Relaxed structures from a DFT study of Be on Ga's site next to Si on Ga's site in GaAs (F-43m)

They can include metastable forms, forms that only their symmetry keeps from distorting, and reference structures, such as a clean host or a free molecule. Many lattices were held, and may come from another functional. Learned potentials proposed many of the starting structures, and made any amorphous part.

A supercell with the defect (32 As, 1 Be, 30 Ga and 1 Si atoms), relaxed in r2SCAN:
64
Lattice="0 0 -11.3358 11.3362 0 0 0 -11.3362 0" pbc="T T T"
Ga 8.496 -8.496 -11.333
Ga 2.845 -2.845 -11.324
Ga 0.01 -0.01 -11.334
As 1.431 -9.934 -9.915
As 7.096 -9.922 -9.907
As 4.248 -7.073 -9.914
As 9.922 -7.096 -9.907
As 1.42 -4.244 -9.896
As 7.073 -4.248 -9.914
As 4.244 -1.42 -9.896
As 9.935 -1.432 -9.915
Ga 0.034 -8.507 -8.499
Ga 5.666 -8.497 -8.505
Ga 8.497 -5.666 -8.505
Ga 2.862 -5.631 -8.469
Ga 5.631 -2.862 -8.469
Ga 0.016 -2.81 -8.458
Ga 2.81 -0.016 -8.458
Ga 8.507 -0.035 -8.498
As 4.264 -9.93 -7.086
As 1.423 -7.073 -7.083
As 7.083 -7.083 -7.082
As 9.93 -4.264 -7.086
As 7.073 -1.423 -7.083
As 9.971 -9.971 -7.04
As 4.151 -4.151 -7.006
As 1.479 -1.48 -6.946
Ga 2.835 -8.509 -5.697
Ga 5.628 -5.627 -5.697
Ga 8.509 -2.835 -5.697
Si 0.037 -0.037 -5.676
Ga 8.501 -8.501 -5.644
Ga 0.038 -5.634 -5.645
Be 2.85 -2.85 -5.62
Ga 5.635 -0.038 -5.645
As 1.39 -9.966 -4.277
As 7.066 -9.926 -4.256
As 4.235 -7.084 -4.258
As 9.926 -7.066 -4.256
As 1.502 -4.174 -4.34
As 7.084 -4.235 -4.258
As 4.174 -1.502 -4.339
As 9.966 -1.391 -4.277
Ga 2.805 -5.638 -2.869
Ga 0.071 -2.864 -2.864
Ga 5.638 -2.804 -2.868
Ga 2.863 -0.071 -2.864
Ga 8.504 -11.307 -2.839
Ga 5.656 -8.492 -2.841
Ga 11.308 -8.503 -2.839
Ga 8.493 -5.656 -2.841
As 4.24 -9.93 -1.438
As 9.922 -9.921 -1.402
As 1.42 -7.089 -1.435
As 7.082 -7.083 -1.419
As 4.25 -4.249 -1.433
As 9.929 -4.24 -1.438
As 1.428 -1.429 -1.409
As 7.09 -1.42 -1.435
Ga 2.838 -8.5 -0.005
Ga 0.007 -5.664 0.001
Ga 5.659 -5.659 -0.008
Ga 8.5 -2.838 -0.005
Ga 5.664 -0.007 0.001

A supercell with the defect (32 As, 1 Be, 30 Ga and 1 Si atoms), relaxed in HSE06:
64
Lattice="0 0 -11.3358 11.3362 0 0 0 -11.3362 0" pbc="T T T"
Ga 8.498 -8.498 -11.332
Ga 2.844 -2.844 -11.326
Ga 0.009 -0.009 -11.334
As 1.431 -9.935 -9.915
As 7.097 -9.923 -9.906
As 4.248 -7.072 -9.912
As 9.922 -7.097 -9.907
As 1.419 -4.243 -9.896
As 7.072 -4.248 -9.911
As 4.242 -1.419 -9.896
As 9.935 -1.431 -9.915
Ga 0.036 -8.507 -8.498
Ga 5.668 -8.498 -8.504
Ga 8.498 -5.667 -8.504
Ga 2.864 -5.628 -8.466
Ga 5.628 -2.863 -8.466
Ga 0.016 -2.809 -8.456
Ga 2.808 -0.016 -8.456
Ga 8.508 -0.036 -8.497
As 4.263 -9.93 -7.086
As 1.422 -7.071 -7.084
As 7.084 -7.084 -7.081
As 9.93 -4.263 -7.086
As 7.071 -1.422 -7.084
As 9.974 -9.974 -7.038
As 4.146 -4.146 -6.999
As 1.479 -1.479 -6.942
Ga 2.835 -8.508 -5.698
Ga 5.627 -5.627 -5.697
Ga 8.509 -2.835 -5.698
Si 0.037 -0.037 -5.677
Ga 8.503 -8.503 -5.643
Ga 0.041 -5.632 -5.644
Be 2.847 -2.846 -5.621
Ga 5.632 -0.041 -5.644
As 1.387 -9.967 -4.282
As 7.066 -9.927 -4.257
As 4.236 -7.086 -4.258
As 9.927 -7.065 -4.257
As 1.506 -4.169 -4.344
As 7.086 -4.236 -4.258
As 4.169 -1.506 -4.344
As 9.968 -1.387 -4.282
Ga 2.806 -5.636 -2.871
Ga 0.071 -2.862 -2.867
Ga 5.637 -2.806 -2.871
Ga 2.862 -0.071 -2.868
Ga 8.504 -11.309 -2.84
Ga 5.658 -8.495 -2.839
Ga 11.309 -8.504 -2.839
Ga 8.495 -5.657 -2.839
As 4.238 -9.93 -1.438
As 9.921 -9.921 -1.405
As 1.421 -7.088 -1.436
As 7.084 -7.083 -1.419
As 4.251 -4.251 -1.432
As 9.93 -4.238 -1.438
As 1.427 -1.427 -1.411
As 7.088 -1.421 -1.436
Ga 2.838 -8.499 -0.004
Ga 0.006 -5.664 0.001
Ga 5.662 -5.661 -0.006
Ga 8.499 -2.838 -0.004
Ga 5.664 -0.006 0.001

A supercell with the defect (32 As, 1 Be, 30 Ga and 1 Si atoms), relaxed in PBEsol:
64
Lattice="0 0 -11.3358 11.3362 0 0 0 -11.3362 0" pbc="T T T"
Ga 8.498 -8.498 -11.333
Ga 2.846 -2.846 -11.324
Ga 0.009 -0.009 -11.333
As 1.433 -9.937 -9.914
As 7.096 -9.923 -9.907
As 4.247 -7.071 -9.913
As 9.922 -7.096 -9.907
As 1.419 -4.244 -9.895
As 7.071 -4.247 -9.913
As 4.244 -1.419 -9.895
As 9.937 -1.433 -9.913
Ga 0.036 -8.508 -8.498
Ga 5.667 -8.498 -8.505
Ga 8.498 -5.666 -8.505
Ga 2.862 -5.63 -8.467
Ga 5.63 -2.862 -8.466
Ga 0.019 -2.809 -8.454
Ga 2.808 -0.019 -8.454
Ga 8.508 -0.036 -8.498
As 4.264 -9.93 -7.087
As 1.421 -7.07 -7.084
As 7.082 -7.082 -7.083
As 9.93 -4.264 -7.087
As 7.07 -1.421 -7.083
As 9.97 -9.97 -7.041
As 4.143 -4.144 -7.003
As 1.493 -1.493 -6.938
Ga 2.835 -8.508 -5.698
Ga 5.626 -5.625 -5.701
Ga 8.509 -2.834 -5.697
Si 0.04 -0.039 -5.675
Ga 8.502 -8.501 -5.644
Ga 0.039 -5.632 -5.645
Be 2.853 -2.852 -5.62
Ga 5.633 -0.039 -5.645
As 1.394 -9.963 -4.273
As 7.064 -9.926 -4.257
As 4.236 -7.082 -4.26
As 9.926 -7.064 -4.257
As 1.506 -4.166 -4.35
As 7.083 -4.235 -4.259
As 4.167 -1.506 -4.349
As 9.963 -1.394 -4.273
Ga 2.803 -5.636 -2.872
Ga 0.073 -2.864 -2.865
Ga 5.636 -2.803 -2.871
Ga 2.864 -0.073 -2.865
Ga 8.503 -11.308 -2.839
Ga 5.657 -8.493 -2.84
Ga 11.308 -8.503 -2.839
Ga 8.493 -5.657 -2.84
As 4.239 -9.929 -1.438
As 9.922 -9.922 -1.402
As 1.42 -7.087 -1.437
As 7.083 -7.083 -1.419
As 4.249 -4.25 -1.435
As 9.929 -4.239 -1.438
As 1.429 -1.429 -1.409
As 7.087 -1.42 -1.437
Ga 2.837 -8.499 -0.004
Ga 0.006 -5.664 0.001
Ga 5.66 -5.66 -0.007
Ga 8.499 -2.836 -0.004
Ga 5.664 -0.006 0.001

A supercell with the defect (32 As, 1 Be, 30 Ga and 1 Si atoms), relaxed in RPBE:
64
Lattice="0 0 -11.3358 11.3362 0 0 0 -11.3362 0" pbc="T T T"
Ga 8.497 -8.497 -11.334
Ga 2.847 -2.846 -11.325
Ga 0.009 -0.008 -11.33
As 1.435 -9.938 -9.91
As 7.098 -9.924 -9.907
As 4.247 -7.071 -9.909
As 9.923 -7.098 -9.907
As 1.418 -4.244 -9.896
As 7.07 -4.247 -9.91
As 4.244 -1.418 -9.895
As 9.938 -1.435 -9.91
Ga 0.035 -8.509 -8.496
Ga 5.668 -8.499 -8.506
Ga 8.498 -5.667 -8.506
Ga 2.863 -5.626 -8.464
Ga 5.626 -2.863 -8.464
Ga 8.51 -0.035 -8.495
Ga 0.024 -2.807 -8.449
Ga 2.807 -0.024 -8.449
As 4.265 -9.932 -7.086
As 1.42 -7.069 -7.083
As 7.082 -7.082 -7.082
As 9.932 -4.266 -7.086
As 7.069 -1.42 -7.083
As 9.979 -9.978 -7.035
As 4.13 -4.13 -6.994
As 1.497 -1.498 -6.924
Ga 2.833 -8.511 -5.7
Ga 5.621 -5.621 -5.705
Ga 8.511 -2.832 -5.699
Si 0.044 -0.044 -5.675
Ga 8.504 -8.503 -5.646
Ga 0.044 -5.627 -5.64
Be 2.848 -2.848 -5.62
Ga 5.627 -0.044 -5.64
As 1.516 -4.154 -4.354
As 4.154 -1.516 -4.354
As 1.389 -9.968 -4.279
As 7.063 -9.927 -4.258
As 4.235 -7.082 -4.263
As 9.928 -7.062 -4.258
As 7.082 -4.235 -4.263
As 9.968 -1.389 -4.278
Ga 2.802 -5.633 -2.875
Ga 0.074 -2.862 -2.867
Ga 5.633 -2.802 -2.875
Ga 2.862 -0.074 -2.867
Ga 8.505 -11.307 -2.842
Ga 5.655 -8.491 -2.842
Ga 11.307 -8.506 -2.842
Ga 8.491 -5.655 -2.842
As 4.239 -9.931 -1.441
As 9.923 -9.923 -1.402
As 1.421 -7.089 -1.441
As 7.083 -7.083 -1.42
As 4.251 -4.251 -1.435
As 9.93 -4.239 -1.441
As 1.427 -1.427 -1.406
As 7.088 -1.421 -1.441
Ga 2.838 -8.499 -0.005
Ga 0.006 -5.665 -0.001
Ga 5.66 -5.661 -0.006
Ga 8.499 -2.838 -0.005
Ga 5.665 -0.006 -0.001
